Calculated properties

Formula; Case; Theory; Remark; Core-level C 1s binding energy (from the vacuum level of the adsorbate-free surface, calibrated to one measured line) [eV]
HfO2(-111) (monoclinic, hydroxylated, 2.3 terminal OH + 2.3 bridging OH + 2.3 H2O per nm²); "C atom (in C4F5; bonded to C and F, and to O of the surface) of reacted hexafluorobutadiene (split into F (on Hf) and C4F5 (on O)), coverage 0.76 per nm²"; PBEsol ΔSCF on r2SCAN+rVV10 geometries; "its lab check passed, but had no case like this; other products may be lower"; 293.05